{"formula": "Ca39RuO40", "sg": "P4/m", "xc": "r²SCAN", "computed band gap [eV]": 2.14}
{"formula": "Ca-Ir-In compound CaIrIn2", "sg": "Pnma", "xc": "r²SCAN", "volume [Å³ per atom]": 22.4}
{"formula": "iron titanium nitride FeTi6N4", "sg": "Cmcm", "xc": "r²SCAN", "energy of formation [eV per atom]": -1.50}
{"formula": "magnesium tungsten nitride MgWN2", "sg": "R3m", "xc": "HSE", "computed band gap [eV]": 0.88}
{"formula": "Cd(SH)Cl", "sg": "P63mc", "case": "(10-10) surface", "xc": "r2SCAN+rVV10", "semilocal electron affinity [eV]": 3.30, "semilocal ionisation energy [eV]": 6.27}
{"formula": "CsBaSiTe3", "sg": "C2/m", "case": "(0 0 1) surface", "xc": "r²SCAN", "ionization potential [eV]": 2.97}
{"formula": "BeAu2O3(OH)F", "sg": "P21/m", "xc": "r2SCAN+rVV10", "shear modulus [GPa]": 26, "Young's modulus [GPa]": 72}
{"formula": "rubidium cobalt selenide Rb5CoSe4", "sg": "Cmc21", "xc": "HSE", "computed least direct gap [eV]": 1.90, "computed band gap with spin-orbit coupling [eV]": 1.83}
{"formula": "ordered GaAs0.75P0.25", "sg": "P-43m", "xc": "r²SCAN", "density [g/cm³]": 5.02, "energy above competing phases [meV/atom]": 5, "cohesive energy [eV/atom]": 3.38}
{"formula": "Fe4GeSi", "sg": "P4/nmm", "xc": "r²SCAN", "energy of formation [eV per atom]": -0.01}
{"formula": "barium gold iodide Ba3AuI5", "sg": "P-6m2", "xc": "r2SCAN+rVV10", "bulk modulus [GPa]": 28}
{"formula": "CuHgZnBeAlTe5", "sg": "C2", "xc": "r2SCAN+rVV10", "binding energy of a hydrogen-like donor [meV]": 20.4, "orbital radius of a hydrogen-like donor [Å]": 29.7, "static permittivity that screens a point charge": 11.8}